Calculated properties

Compound  Symmetry  Case  Functional  Remark  Result
hexagonal BN  -  Be replacing B neighboring a N vacancy (BeB–VN), at the measured lattice, charge +1, spin 1/2, about Cs symmetry, nucleus: N with 3 B at 1.38 to 1.48 Å, 1.38 Å from the atom with the most spin, mean of 2 alike, the higher in isotropic coupling's size of 2 such  r2SCAN on HSE06 geometries  this charge is never the stable one  atomic spin population (Voronoi partitioning) 0.028 electrons
bare AlN(10-10)  -  Co atom (in C12H10Co2O6; bonded to 5 C, and to Al of the surface) of reacted dicobalt hexacarbonyl tert-butylacetylene (rearranged), coverage 0.59 per nm²  r2SCAN ΔSCF on r2SCAN+rVV10 geometries  not checked against measurements; other products may be lower; less sure for a transition metal in a compound  initial-state part of the Co 2p3/2 shift (relative to Co bonded to 5 C and Co in gaseous CCTBA) 0.06 eV
amorphous In-Ga oxide (In:Ga = 1:2)  -  Ga atom (bonded to 5 O at 1.90 to 1.99 Å), defect-free, quenched sample 6  LAK on r2SCAN geometries  such values missed their lab check; a learned potential made the glass  gallium-71 quadrupolar coupling C_Q 19.2 MHz
polar orthorhombic (Pca21) ZrO2 with Tm on 6.25% of the cation sites and compensating vacancies on 1.56% of the O sites  -  stress-free, one quasi-random Zr30Tm2O63 cell  HSE  not checked against measurements; 4f levels left out  theoretical band gap (counting any defect levels) 4.92 eV
a-In–Ga–Zn–O with cation ratio In:Ga:Zn = 3:1:1  -  O atom (neighbours Zn at 2.12 Å (which has 5 O), In at 2.12 Å (6 O), In at 2.13 Å (6 O), Zn at 2.14 Å (6 O)), pristine, quenched model 8, 1 eV broadening, energies calibrated against the measured ZnO peak  LAK with a full core hole on r2SCAN geometries  not checked against measurements; a learned potential made the glass  absolute height of the 1st of 2 peaks in the oxygen K-edge absorption spectrum 0.82 Mb; maximum cross-section σ$_{max}$ of O K-edge absorption peak 2 of 2 1.15 Mb
reaction (CH3)2NNH2* → N(CH3)2* + NH2* on Ru(0001) precovered with 1.3 hfac per nm²  -  1.59 nm² cell, hfac: hexafluoroacetylacetonate  rev-vdW-DF2  this method missed its lab check on clean surfaces' barriers; the clean surface's cell may differ in width  transition-state energy relative to that on the clean surface, both referenced to the gas phase -0.44 eV
WSi$_2$  I4/mmm  Re diffusion via vacancies, substitutional on the W site, paired with V_W  PBEsol on r2SCAN geometries  not checked against measurements; may not be converged with the cell's size; a structure wasn't relaxed in its final electronic state  binding energy of the solute–vacancy pair (positive values mean binding) 0.13 eV
rutile SnO$_2$  -  Ga replacing Sn neighboring Nb replacing Sn (GaSn–NbSn), charge +1, spin 1/2, about Cs symmetry, nucleus: O with 1 Ga at 1.96 Å and 2 Sn at 2.09 to 2.10 Å, 2.78 Å from the atom with the most spin, mean of 2 alike  DD-PBE0 on HSE06 geometries  -  a$_{iso}$(¹⁷O) -3.39 MHz; anisotropic ¹⁷O hyperfine coupling constant b (A∥ = a + 2b) -4.92 MHz; ¹⁷O quadrupolar coupling constant C$_Q$ 6.74 MHz; atomic spin population (Voronoi partitioning) 0.025 electrons
(001)-oriented polar orthorhombic ZrO$_2$ (space group Pca2_1) between short-circuited (110)-oriented tungsten electrodes  -  t = 10 cation planes, W (bcc) strained to film, abrupt, single-domain, P relative to Fm-3m fluorite  r2SCAN+rVV10  not checked against measurements  zero-field out-of-plane polarisation of the structure at the film centre, referenced to the cubic fluorite phase 56.6 μC/cm2; dielectric displacement at the film centre 57.3 μC/cm2; through-thickness strain in the middle of the film relative to bulk strained to the same in-plane lattice -0.2 %; mean out-of-plane polar cation–anion displacement δ$_z$ in the bulk crystal 0.29 angstrom
yttrium and tantalum co-doped Hf$_{0.5}$Zr$_{0.5}$O$_2$, antipolar orthorhombic phase (Pbca), at 6.25% and 6.25% of cation sites, respectively  -  epitaxially strained to the (001) plane of the polar phase at -2% biaxial strain, in its own lowest-energy orientation, single Hf$_{14}$Zr$_{14}$Y$_2$Ta$_2$O$_{64}$ SQS  r2SCAN+rVV10  not checked against measurements  shortest lattice parameter of the pseudocubic cell 4.949 angstrom; middle pseudocubic lattice parameter 5.150 angstrom; longest pseudocubic lattice parameter 5.248 angstrom
clean (2×2)-reconstructed InN(0001) with indium adatoms  -  neutral As atom on N's site, lateral cell area of 1.30 nm²  r2SCAN+rVV10  this method missed its lab check; includes a rearrangement of the surface  E$_{seg}$(6→4), negative = favourable -0.26 eV
gas-phase protolysis NbH3Cp2 + HCOOH → NbH3(HCOO)Cp + CpH  -  -  transition-state theory with Eckart tunneling on ωB97M-V//ωB97X-D3(BJ)  this method missed its lab check on rates; part of the path wasn't followed, so the barrier may be higher  log10 of the high-pressure-limit rate constant (cm³ molecule⁻¹ s⁻¹) at 100 °C -36.5; log10 of the high-pressure-limit rate constant (cm³ molecule⁻¹ s⁻¹) at 200 °C -31.7; log10 of the high-pressure-limit rate constant (cm³ molecule⁻¹ s⁻¹) at 300 °C -28.6; log10 of the high-pressure-limit rate constant (cm³ molecule⁻¹ s⁻¹) at 400 °C -26.3
α-GaN  -  Mn replacing Ga neighboring a native N interstitial (Mn$_\text{Ga}$–N$_\text{i}$), charge 0, spin 5/2, about C1 symmetry, nucleus: Ga with 4 N at 1.92 to 1.96 Å, 3.13 Å from the atom with the most spin  r2SCAN on HSE06 geometries  a state with opposed spins is lower; not HSE06's ground state; the sign means little, as η is near 1  ⁶⁹Ga quadrupolar coupling constant C$_Q$ -7.07 MHz
clean α-Al$_2$O$_3$(0001) surface  -  C atom (in C6H16NSi; bonded to 3 H and C; one of 4 alike) of the adsorbed product of the step SiH3* → SiH2* + H* (earlier: SiH3(NiPr2) dissociates at its bond to NiPr2), adsorbed at a surface density of 0.73 × 10¹⁴ per cm²  r2SCAN ΔSCF on r2SCAN+rVV10 geometries  not checked against measurements; the product may have lower forms  C 1s XPS chemical shift referenced to the C atom bonded to C and 3 H in the free SiH$_3$(NiPr$_2$) molecule -1.20 eV; initial-state contribution to the C 1s core-level shift relative to C bonded to 3 H and C in gas-phase SiH$_3$(NiPr$_2$) -0.30 eV; relaxation contribution to the C 1s chemical shift, referenced to carbon bonded to 3 H and one C in the free SiH$_3$(NiPr$_2$) molecule -0.90 eV
beta-Si$_3$N$_4$  P6$_3$/m  B replacing Si neighboring a Si antisite on the N site (BSi–SiN), on N bonded to 3 Si at 1.73 Å on average, magnetization 0 μB per cell at charge +2 and 1 μB per cell at charge +1  r²SCAN  such energies were too low in their lab check  E$_{em}$^vert (e⁻ capture, initial q = +2) 2.61 eV; vertical photoionization energy for hole emission from charge state +2 2.38 eV
ScAl$_3$  Pm$\bar{3}$m  solute Zr atoms, chemical-potential range limited by precipitation of the pure elements or by vacancies forming spontaneously, without other compounds as competing phases  PBEsol on r2SCAN geometries  the same calculation in r2SCAN missed its lab check; this route is in doubt  activation energy for Al-vacancy-mediated diffusion at equilibrium under Al-rich conditions, referenced to the most stable site 5.68 eV; activation energy for Al-vacancy-mediated diffusion at equilibrium under Sc-rich conditions, referenced to the most stable site 2.52 eV